thermal ALD of Ru on Ru(0001) from Ru(cymene)(tmm), then H2O, doses: 10 Pa for 2 s then 100 Pa for 10 s, with 5 s purges, cymene: p-cymene, tmm: trimethylenemethane
functional: a mean-field microkinetic model on rev-vdW-DF2 (worse than guessing on published processes)
remark: this model missed its lab check; the model has no sink for the precursor's carbon, so any that stays limits growth; no growth of Ru, with solid C favoured; that may be false, as this functional puts deposition too far uphill
net Ru gain per ALD cycle at a substrate temperature of 100 °C: 0.00 atoms/nm²
net Ru gain per ALD cycle at a substrate temperature of 200 °C: 0.00 atoms/nm²